Calculations on a (1 1 0)-oriented surface of RuPt<sub>8</sub> (space group I4/mmm) (11.7 Å film) with DFT (r2SCAN) yield a surface energy of 1.93 J/m2. Calculations on germanium substituting for aluminum in Sr<sub>3</sub>Al<sub>2</sub>Si<sub>2</sub> (space group C2/m) (1 in 10) with SevenNet-0 (machine-learned potential) yield a substitution energy of -0.45 eV. With r2SCAN+rVV10, we obtain for a (0 0 1)-oriented surface of FeCo<sub>4</sub>Ni<sub>4</sub> (space group I4/mmm) (6.9 Å film) (remark: doubtful: it includes the strain energy of another functional's geometry) a surface energy of 2.87 J/m2. Calculations on PrAlH<sub>6</sub> (space group R-3m) with DFT (PBEsol) yield a net moment of 0.25 μB/atom. With HISS, we obtain for a (0 1 0)-oriented surface of double perovskite La<sub>2</sub>CoPtO<sub>6</sub> (11.6 Å film) (remark: doubtful: it includes the strain energy of another functional's geometry) a surface energy of 1.73 J/m2. With hybrid DFT (HSE06), we obtain for a neutral fluorine interstitial in KBrF<sub>4</sub> (space group I4/mcm) (24-atom cell, from the pure elements) (remark: doubtful: it includes the strain energy of another functional's geometry) a defect formation energy of 0.86 eV. Calculations on a (1 0 0)-oriented surface of CaPd<sub>2</sub>GeSi (space group I4mm) (6.3 Å film) with DFT (r2SCAN) yield a mean distance to the nearest neighbour of 2.529 Å, a distance between the film's outermost nuclei of 4.579 Å and a shortest distance between two atoms of 2.336 Å. With DFT (PBEsol), we obtain for Ru substituting for Co (site 2 of 4) in Sc3Co8Cu (space group Cm) (1 in 24) a density of states within about 0.4 eV of the Fermi level of 1.214 states/eV per atom, a spin polarisation near the Fermi level of -44.96 %, a net spin moment of the cell of 23.2 μB and a largest spin moment on one atom of 1.268 μB.